Computed values

## PtFe4 (I4/m, No. 87), (110) surface plane, thickness t = 13.8 Å
HISS results
remark: doubtful: it includes the strain energy of another functional's geometry
surface energy: 1.81 J/m²

## IrGeP (Pmn21), (110) surface, 10.1 Å film
GAM results
surface energy: 0.95 J/m²

## V2Ir3Zn (P4/mmm), (110) surface, 7.9 Å film
optB88-vdW results
remark: doubtful: it includes the strain energy of another functional's geometry
surface energy: 2.74 J/m²

## Zn3Au2 (Fdd2, No. 43), (100) surface plane, thickness t = 6.9 Å
SG4 results
remark: doubtful: it includes the strain energy of another functional's geometry
surface energy: 0.90 J/m²

## CdNa4As2 (R-3m, No. 166), (11-20) surface plane, thickness t = 7.7 Å
DFT-r2SCAN results
surface energy: 0.41 J/m²

## NdB3O6 (C2/c), (100) surface, 7.9 Å film
BEEF-vdW results
remark: doubtful: it includes the strain energy of another functional's geometry
surface energy: 1.07 J/m²

## InAg2Mg8 (Imm2, No. 44), (010) surface plane, thickness t = 14.2 Å
DFT-r2SCAN results
surface energy: 0.80 J/m²

## PtMnGe (P-6m2, No. 187), (11-20) surface plane, thickness t = 10.6 Å
MS-B86bl results
remark: doubtful: it includes the strain energy of another functional's geometry
surface energy: 1.33 J/m²

## Co2Cu3Al2 (R3m), (11-20) surface, 6.5 Å film
DFT-r2SCAN results
surface energy: 1.49 J/m²

## Sn2PbCs2Te4 (C2/m, No. 12), (010) surface plane, thickness t = 8.8 Å
DFT-PBEsol results
surface energy: 0.28 J/m²

## Ga3NAsSb (Cm, No. 8), (010) surface plane, thickness t = 7.6 Å
DFT-r2SCAN results
surface energy: 0.41 J/m²

## BiCoLa3 (I4/mcm, No. 140), (100) surface plane, thickness t = 11.2 Å
WC results
remark: doubtful: it includes the strain energy of another functional's geometry
surface energy: 1.01 J/m²

## CoNbHfSi2 (C2/m, No. 12), (010) surface plane, thickness t = 5.7 Å
r²SCAN+rVV10 results
remark: doubtful: it includes the strain energy of another functional's geometry
surface energy: 2.91 J/m²

## ZnCdMg2Te4 (R3m, No. 160), (11-20) surface plane, thickness t = 11.2 Å
DFT-PBEsol results
surface energy: 0.31 J/m²

## PdTa2 (Fmmm, No. 69), (001) surface plane, thickness t = 12.8 Å
DFT-PBEsol results
surface energy: 3.52 J/m²

## In4GaAs2Sb3 (Imm2), (100) surface, 8.9 Å film
DFT-HSE06 results
remark: doubtful: it includes the strain energy of another functional's geometry
surface energy: 0.42 J/m²